DFT results

| crystal | symmetry | functional | remark | result |
|---|---|---|---|---|
| SnSi3 | P-3m1 | revTPSS | - | calculated E_g 0.00 eV |
| GaIn4N5 | Imm2 | PBEsol | without LO-TO splitting | top zone-centre optical mode 617 cm⁻¹ |